DFT results

Within r2SCAN, cubic TaMnRu2 (Fm-3m) is found to have an E_AFM − EFM at the same geometry of -10.6 meV per magnetic atom, a change in E_AFM − EFM per 1% volume expansion of -1.99 meV per magnetic atom, a relative volume difference between parallel and antiparallel spin alignments (parallel minus antiparallel) of -0.23 % and a moment magnitude with parallel spin alignment relative to that with antiparallel alignment of 0.98.

Within r2SCAN, hexagonal Co3Ni (P63/mmc) is found to have an E_AFM − EFM at the same geometry of 132.7 meV per magnetic atom, a change in E_AFM − EFM per 1% volume expansion of -1.36 meV per magnetic atom, a relative volume difference between parallel and antiparallel spin alignments (parallel minus antiparallel) of -0.91 % and a moment magnitude with parallel spin alignment relative to that with antiparallel alignment of 1.06.

hexagonal Co5Ni (P-62m) was studied in r2SCAN, where its E_AFM − EFM at the same geometry equals 173.6 meV per magnetic atom, its change in E_AFM − EFM per 1% volume expansion equals -1.18 meV per magnetic atom and its moment magnitude with parallel spin alignment relative to that with antiparallel alignment equals 1.03.